Within DFT-PBEsol, AgCu (P-3m1, trigonal) is found to have a (ρλ)_ab of 7.711 10⁻¹⁶ Ω m², a product of resistivity and electron mean free path along the c direction of 8.160 10⁻¹⁶ Ω m², a Poisson's ratio νH in the Hill approximation of 0.363, a longitudinal acoustic velocity (polycrystalline average) of 4.339 km/s, a polycrystalline shear wave velocity of 2.012 km/s and a Debye temperature from elastic constants of 278.4 K.